Simulation summary

When the band of the wag of CH2 bonded to two C (one mode per cell) at the reacting site after the step O-H* + Si(nPr)(OMe)3 → O-Si(nPr)(OMe)2* + MeOH on amorphous SiO2 with 4.1 OH per nm² (1.5 nm² cell) is calculated with GGA-PBEsol (remark: not checked against measurements; one small patch, and a learned potential made the glass; the product may have lower forms; rough, from few k-points), the in-plane IR intensity per cell (x + y) is 11 km/mol.
We ran GGA-PBEsol on the band of the O-H stretch of weakly hydrogen-bonded OH bonded to two Al (3 modes per cell) at the reacting site after the step O-H* + HfCl4 → O-HfCl3* + HCl on hydroxylated α-Al2O3(0001), with 15.3 bridging OH per nm² (1.4 nm² cell) (remark: not checked against measurements; the product may have lower forms; rough, from few k-points) and found that its in-plane IR intensity per cell (x + y) is 570 km/mol.
When the band of the umbrella of CH3 bonded to N (4 modes per cell) at the reacting site after the step Hf(NEtMe)4 → Hf(NEtMe)3* + NEtMe* on clean silicon (100) surface with p(2×2) dimer buckling (lateral cell size 1.2 nm²) is calculated with GGA-PBEsol (remark: not checked against measurements; the product may have lower forms), the out-of-plane IR intensity per cell is 2.3 km/mol.
We ran GGA-PBEsol on the band of the N-H stretch of hydrogen-bonded NH bonded to two Si (mixed with the O-H stretch of hydrogen-bonded OH bonded to Si; the higher in wavenumber of 2 such; one mode per cell) on a-Si2N2O with NH2, OH and NH surface densities of 1.7, 3.4 and 3.4 nm⁻² (lateral cell size 1.2 nm²) (remark: not checked against measurements; one small patch, and a learned potential made the glass; rough, from few k-points) and found that its in-plane IR intensity per cell (x + y) is 130 km/mol.
We ran GGA-PBEsol on the band of the antisymmetric N-H stretch of weakly hydrogen-bonded NH2 bonded to Al (2 modes per cell) at the reacting site before the step N-H* + SiMe3(NMe2) → N-SiMe3* + HNMe2 on AlN(10-10) with NH2 and H coadsorbed one per site on all first-layer Al and N atoms respectively (lateral cell size 0.9 nm²) (remark: not checked against measurements) and found that its out-of-plane IR intensity per cell is 1.5 km/mol.
We ran HSE06-D3(BJ) on the band of the antisymmetric Si-N stretch of N bonded to Hf and two Si (3 modes per cell) at the reacting site after the step HfCl4 → HfCl3* + Cl* on clean β-Si3N4(0001) surface (lateral cell size 1.5 nm²) (remark: not checked against measurements; the product may have lower forms) and found that its out-of-plane IR intensity per cell is 61 km/mol.
When the band of the scissor of SiH2 bonded to two Ge (one mode per cell) at the reacting site before the step Cl* + H* → HCl(g) (with both atoms from the first of two neighbouring top atoms that aren't dimerised (SiH-Cl and SiH-H); each site atom also has an outer H) on otherwise H-covered Ge(001)-2×1, with its top layer of Si (lateral cell size 2.6 nm²) is calculated with rev-vdW-DF2 (remark: not checked against measurements), the out-of-plane IR intensity per cell is 18 km/mol.
When the band of the wag of CH2 bonded to C and Zn (mixed with the rock of CH3 bonded to C; one mode per cell) at the reacting site after the step O-H* + ZnEt2 → O-ZnEt* + C2H6 on hydroxylated (-111) face of monoclinic-phase HfO2 with singly coordinated OH at 2.3 nm⁻² and bridging OH at 2.3 nm⁻² (lateral cell size 1.3 nm²) is calculated with r2SCAN+rVV10 (remark: not checked against measurements; the product may have lower forms), the out-of-plane IR intensity per cell is 1.4 km/mol.
We ran GGA-PBEsol on the band of the bend of CH bonded to three Si (2 modes per cell) at the reacting site after the step SiH4(g) → SiH3* + H* (at an atom of a step's edge and the lower terrace's nearest (bare Si and bare C); with very narrow terraces) on otherwise H-covered 4H-SiC(000-1) with bilayer steps (2.6 nm² cell) (remark: not checked against measurements; the product may have lower forms) and found that its out-of-plane IR intensity per cell is 0.3 km/mol.